First-principles data

Formula & Symmetry & System & Functional & a_iso(¹⁴N) [MHz] & ¹⁴N anisotropic hyperfine constant b (A∥ = a + 2b) [MHz] & ¹⁴N nuclear quadrupole coupling constant [MHz] & net spin within the atom's Voronoi cell [electrons] \\
\hline
wurtzite AlN & P63mc & Se on N's site, charge 0, spin 1/2, about Cs symmetry, nucleus: N with 4 Al at 1.85 to 1.90 Å, 3.25 Å from the atom with the most spin & DD-PBE0 on HSE06 geometries & 32.0 & 2.10 & -0.23 & 0.059 \\